Computed values

DFT (PBEsol) gives wurtzite GaN co-doped with Ca (8.33% of cation sites) and Si (8.33% of cation sites) ((0001) film, +2% biaxial strain, one Ga40Ca4Si4N48 SQS, single-domain) (remark: not checked against measurements) a piezoelectric coefficient e33 of 1.11 C m⁻², a piezoelectric coefficient e31 of -0.22 C m⁻², a piezoelectric coefficient e15 of -0.20 C m⁻² and a piezoelectric stress constant e31,f of a clamped thin film of -0.57 C m⁻². r2SCAN meta-GGA predicts that the polar Pca2₁ phase of Hf0.5Zr0.5O2 with 6.25 cat.% Sc and compensating vacancies on 1.56% of O sites ((001) film, -3% biaxial strain, Hf15Zr15Sc2O63 SQS cell, single domain, axis 1 = long axis, axis 3 ∥ P (fluorite reference)) (remark: not checked against measurements; functionals disagree widely) has a piezoelectric coefficient e33 of -0.15 C m⁻². DFT (PBEsol) predicts that wurtzite AlN co-doped with Zn (33.3% of cation sites) and Ta (16.7% of cation sites) (stress-free, Al24Zn16Ta8N48 SQS supercell, one configuration, monodomain) (remark: not checked against measurements; linear only in small strains) has a piezoelectric coefficient e33 of 2.30 C m⁻², a piezoelectric coefficient e31 of -0.25 C m⁻², a piezoelectric coefficient e15 of -0.23 C m⁻² and a piezoelectric stress constant e31,f of a clamped thin film of -1.50 C m⁻². r2SCAN+rVV10 gives wurtzite GaN with Er on 50% of the cation sites (stress-free, one quasi-random Ga24Er24N48 cell, single domain) (remark: not checked against measurements) a piezoelectric coefficient e33 of 2.43 C m⁻², a piezoelectric coefficient e31 of -0.58 C m⁻², a piezoelectric coefficient e15 of -0.21 C m⁻² and a piezoelectric stress constant e31,f of a clamped thin film of -2.30 C m⁻². DFT (PBEsol) predicts that the polar Pca2₁ phase of ZrO2 with 9.38 cat.% Be and compensating vacancies on 4.69% of O sites (σ = 0, Zr29Be3O61 SQS (one configuration), monodomain, direction 1 = longest axis, direction 3 = +P defined from the fluorite structure) (remark: not checked against measurements; a more distorted form of the stress-free polar phase is lower) has a piezoelectric coefficient e33 of -0.05 C m⁻², a piezoelectric coefficient e31 of -0.08 C m⁻², a piezoelectric coefficient e32 of -0.40 C m⁻², a piezoelectric coefficient e15 of 0.09 C m⁻² and a piezoelectric coefficient e24 of 0.61 C m⁻². r2SCAN+rVV10 gives the polar Pca2₁ phase of ZrO2 with 6.25 cat.% Co and compensating vacancies on 3.12% of O sites (σ = 0, Zr30Co2O62 SQS (one configuration), monodomain, direction 1 = longest axis, direction 3 = +P defined from the fluorite structure) (remark: not checked against measurements) a piezoelectric coefficient e33 of -1.31 C m⁻², a piezoelectric coefficient e31 of -1.38 C m⁻², a piezoelectric coefficient e32 of -1.83 C m⁻², a piezoelectric coefficient e15 of -0.20 C m⁻² and a piezoelectric coefficient e24 of 0.63 C m⁻². r2SCAN+rVV10 gives Hf0.5Zr0.5O2 (polar orthorhombic, No. 29) doped with Gd on 6.25% of cation sites and F on 3.12% of anion sites (σ = 0, Hf15Zr15Gd2O62F2 SQS (one configuration), monodomain, direction 1 = longest axis, direction 3 = +P defined from the fluorite structure) (remark: not checked against measurements) a piezoelectric coefficient e33 of -1.52 C m⁻², a piezoelectric coefficient e31 of -1.54 C m⁻², a piezoelectric coefficient e32 of -1.62 C m⁻², a piezoelectric coefficient e15 of -0.24 C m⁻² and a piezoelectric coefficient e24 of 0.68 C m⁻². r2SCAN+rVV10 predicts that wurtzite AlN with 25% Sc on the cation sublattice, the Sc atoms occupying only every other basal plane (Al36Sc12N48 periodic cell, no epitaxial constraint, relaxed lattice, free of domain walls) has a piezoelectric coefficient e33 of 1.87 C m⁻², a piezoelectric coefficient e31 of -0.62 C m⁻², a piezoelectric coefficient e15 of -0.31 C m⁻² and a piezoelectric stress constant e31,f of a clamped thin film of -1.49 C m⁻².